Simulation summary

B on C's site next to Cl on C's site in 4H-SiC in P63mc (4H polytype, charge -2, on the C site with 4 Si at 1.88 to 1.90 Å and the C site with 4 Si at 1.89 Å, atom: Cl with 4 Si at 2.17 to 2.62 Å, part of the defect) was studied in r2SCAN ΔSCF (remark: such values missed their lab check, which had only other elements), where its Cl 2p core-level binding energy shift relative to substitutional Cl on the C site in charge state +3 equals -2.99 eV, its initial-state contribution to the Cl 2p core-level shift relative to substitutional Cl on the C site in charge state +3 equals -3.06 eV and its final-state contribution to the Cl 2p core-level shift relative to Cl on the C site in charge state +3 equals 0.07 eV.